Computed values

| Crystal | Symmetry | Method | Shear modulus [GPa] | E-modulus [GPa] |
|---|---|---|---|---|
| Ca5EuMn2N6 | Pm | r²SCAN | 50 | 126 |
| CuGaAl | F4̄3m | r²SCAN | 52 | 134 |
| MgHfPd | P4/nmm | GGA-PBEsol | 48 | 122 |
| Rh6Pd2Zn6Te | P-4m2 | r²SCAN | 67 | 177 |
| Sc29S35 | R-3 | r2SCAN+rVV10 | 41 | 102 |
| Sr12Ti10GeSiO36 | P2/m | r²SCAN | 119 | 295 |
| HoPd₂Pb | Fm3̄m | r²SCAN | 26 | 73 |
| Mg₂SiSe₄ | I4̄ | r2SCAN+rVV10 | 19 | 49 |